Computed values

Task: estimate the harmonic transition-state theory on optB88-vdW//rev-vdW-DF2 result for the MoSi2(10-11) surface reaction SiBr2* → SiBr* + Br* (hexagonal crystal structure, Si-terminated slab) (remark: the same calculation in rev-vdW-DF2 missed its lab check on barriers; the surface itself rearranges).
Answer: 300 °C reverse rate constant per site at unit coverages, log10(k/s⁻¹) 6.1

Task: estimate the ωB97M-V//ωB97X-D3(BJ) result for the gas-phase dissociation MoO2Cl2(py)⁺ (rearranged) → MoOCl2(py)⁺ + O (py: pyridine) (remark: not checked against measurements).
Answer: E_diss at 0 K 3.19 eV

Task: estimate the B3LYP-D4/C-PCM result for the first transition state in the aqueous cleavage of the Si-Cl bond of Si(OH)3-Cl by acid hydrolysis with H3O⁺ (3 further explicit waters, etchant at 1 mol/L, associative path; at this point: Si-O forms).
Answer: Si-Cl bond distance (bond to the leaving group) 2.135 Å, magnitude of the imaginary frequency ν‡ 166 cm-1, Si-O distance (forming bond) 2.287 Å and entering group–reaction centre–leaving group angle 178 degrees

Task: estimate the RPBE on rescaled r2SCAN geometries result for a suspended (100)-oriented film, 0.77 nm in thickness, of NiSi [#62] (12 atomic planes, both sides ending in Si 0.87 Å above the adjacent Ni plane as cut, ordered H overlayer adsorbed on the upper side at 5.4 atoms nm⁻², current in the [001] direction at 300 K) (remark: not checked against measurements).
Answer: ballistic conductance per unit width at E − E_F = -0.2 eV 3.34 G₀/nm, ballistic conductance per unit width at E − E_F = -0.1 eV 3.47 G₀/nm, ballistic conductance per unit width at E − E_F = +0.1 eV 3.59 G₀/nm and ballistic conductance per unit width at E − E_F = +0.2 eV 2.74 G₀/nm

Task: estimate the ωB97M-V//r2SCAN+rVV10 result for SOCl2 on Si(100)-(2×1) where every dimer carries one OH on one atom and one H on the other, the OH always on the same side of the row (coverage 0.85 per nm², reacted: split into SCl2 (unbound) and O (on Si), 1 S-O bond opened) (remark: not checked against measurements; other products may be lower).
Answer: energy of reactive adsorption from the gas phase, negative for exothermic adsorption -3.20 eV

Task: estimate the CCSD(T)//ωB97X-D3(BJ) result for the gas-phase EI fragmentation pathway RuOF3 + e⁻ → RuF3 + O⁺ + 2e⁻ (remark: not checked against measurements; some of this molecule's thresholds have a large triples correction).
Answer: thermochemical threshold at 0 K 17.55 eV

Q: What does rev-vdW-DF2 give for ZrCp(NMe2)3 adsorbed on bare Pt(111) (coverage 0.94 per nm², intact) (remark: the same calculation in r2SCAN+rVV10 missed its lab check)?
A: The E_slab+ads − E_slab − E_ads,free is -2.91 eV.

Q: What does PBE0-D3(BJ)/SMD//B3LYP-D4 give for the aqueous oxidation of the In-N bond of In(OH)2(H2O)-NH2 (a cluster model of InN) by H2O2 (3 further explicit waters, etchant at 1 mol/L, multistep oxidation) (remark: this method missed its lab check; the change with temperature is unreliable; the metal has fewer neighbors than in many solids, so may react far more easily than its film; the metal may hold too few waters; ωB97M-V's barriers on metals are below measured ones)?
A: The base-10 logarithm of the per-bond Eyring rate in s⁻¹ at 80 °C and an etchant concentration of 1 mol L⁻¹ is -8.2.